DFT results

Compound & Symmetry & Theory & Energy of formation [eV/atom] \\
\hline
MgYRh2Si2 (magnesium yttrium rhodium silicide) & P-3m1, #164 & MS0 & -0.82 \\
Ag-Au-In compound Ag2AuIn4 & C2/m, #12 & vdW-DF3-opt1 & -0.07 \\